Computed values

formula	theory	energy relative to the initial configuration [eV]
Si: silicon with 1 B and 2 P added, and 2 Si removed, in charge state +1, structure 191b1f	PBEsol	-1.42
SiO2: α-quartz with 2 F and 2 H added, and 1 O removed, in charge state +2, structure 9b72af	PBEsol	-1.14